{"formula": "BiRaBS4", "sg": "C2/m", "xc": "r2SCAN with spin–orbit coupling", "r²SCAN bandgap including SOC [eV]": 1.99}
{"formula": "Ag4ZrSe4", "sg": "I-42m", "xc": "r2SCAN with spin–orbit coupling", "r²SCAN bandgap including SOC [eV]": 1.35}
{"formula": "C11H16O2S5", "sg": "P2_1", "xc": "r2SCAN with spin–orbit coupling", "r²SCAN bandgap including SOC [eV]": 2.50}
{"formula": "Pd4Zr3Sb4", "sg": "I-42m", "xc": "r2SCAN with spin–orbit coupling", "r²SCAN bandgap including SOC [eV]": 0.78}
{"formula": "Fr2PBr5", "sg": "I4mm", "xc": "r2SCAN with spin–orbit coupling", "r²SCAN bandgap including SOC [eV]": 2.56}
{"formula": "SrAu2P4", "sg": "Fddd", "xc": "r2SCAN with spin–orbit coupling", "r²SCAN bandgap including SOC [eV]": 0.21}
{"formula": "MgCs2Br4", "sg": "P2_1/m", "xc": "r2SCAN with spin–orbit coupling", "r²SCAN bandgap including SOC [eV]": 4.84}
{"formula": "Cu2HgSiSeS3", "sg": "Cm", "xc": "r2SCAN with spin–orbit coupling", "r²SCAN bandgap including SOC [eV]": 0.58}